Computed values

r2SCAN shifted to the HSE06 gap gives Cs2KAsO4 (space group #11) an E_onset (direct absorption, α = 1/μm) of 6.13 eV, a theoretical absorption threshold measured from the band-gap energy of 0.69 eV, an E_onset (direct absorption, α = 10/μm) of 6.74 eV, a direct contribution to the absorption coefficient at 589 nm of 0.00 per μm and an ideal solar conversion efficiency of a 0.5 micron thick PV cell without phonon-assisted absorption of 0.0 %.
r2SCAN meta-GGA gives CoRuSb4 (space group #10) a Sb 5p electron count per atom (filled states) of 3.2 and a VBM-referenced center of mass of the occupied Sb 5p partial DOS of -3.34 eV.
r2SCAN+rVV10 shifted to the HSE06 gap gives KSmS2 (space group #166) a long-wavelength refractive index of 2.16, an ion-clamped dielectric constant of 4.69, a n at 589 nm of 2.27, a long-wavelength birefringence of 0.112, an optical birefringence at 589 nm of 0.141 and an Abbe's number of 15.
r2SCAN+rVV10 gives Nd3S2Br5 (space group #62) a V_zz(S) of 1.56 ×10²¹ V/m², a quadrupole asymmetry parameter for sulfur of 0.44, a modulus of the sulfur nuclear quadrupole coupling e²Qq/h of 2.62 MHz and a highest pure quadrupole resonance frequency of sulfur of 1.35 MHz.
r2SCAN+rVV10 gives KAu3SeS (space group P3m1) an E_form of -0.42 eV atom⁻¹.
r2SCAN+U gives Na2CdMnCl6 (space group #146) an electron band mass of 0.52 mₑ.
r2SCAN+rVV10 shifted to the HSE06 gap gives C13H17BrO3 (space group #4) a long-wavelength refractive index of 1.74, an ion-clamped dielectric constant of 3.03, a n at 589 nm of 1.79, a long-wavelength birefringence of 0.329, an optical birefringence at 589 nm of 0.404 and an Abbe's number of 19.
r2SCAN meta-GGA gives Sc4MgSnC2 (space group #187) a ħω_p of 3.19 eV, a v_F,rms of 4.66 ×10⁵ m/s, a bulk resistivity × electron mean free path of 29.8 ×10⁻¹⁶ Ω m², a ħω_p,min of 0.48 eV, a Drude plasma energy (maximum over directions) of 3.89 eV and a resistivity × MFP along the best axis of 20.1 ×10⁻¹⁶ Ω m².